{"compound": "NbMo3Se6Te2", "space_group": "P3m1", "method": "PBEsol+DMFT", "calculated VBM–CBM gap [eV]": 0.00}
{"compound": "SbTeSe3", "space_group": "No. 11", "system": "external pressure of 3 GPa", "method": "r²SCAN", "remark": "doubtful: the cell's symmetry or starting geometry may have kept it from a lower structure", "volume per atom [Å^3/atom]": 27.7}